Simulation summary

We ran r2SCAN-D4//ωB97X-D3(BJ) on the gas-phase dissociation HfCp(OMe)2 → Hf(OMe)2 + Cp (remark: not checked against measurements) and found that its ΔE_diss(0 K) is 4.51 eV.
We ran PBE0-D3(BJ)//ωB97X-D3(BJ) on bond scission in a free Ru(CO)3 molecule to form Ru(CO)2 and CO (remark: not checked against measurements) and found that its ΔE_diss(0 K) is 1.79 eV.